Computed values

monoclinic (P21/c) Hf0.5Zr0.5O2 with Ce on 6.25% of the cation sites (clamped to the polar phase's (111) plane at +1% biaxial strain, in its own lowest orientation, one quasi-random Hf15Zr15Ce2O64 cell) was studied in r2SCAN+rVV10, where its effective coordination number of Ce equals 6.6, its mean bond length of Ce equals 2.245 Å, its effective coordination number of Hf equals 6.7, its mean bond length of Hf equals 2.125 Å, its effective coordination number of Zr equals 6.7 and its mean bond length of Zr equals 2.137 Å.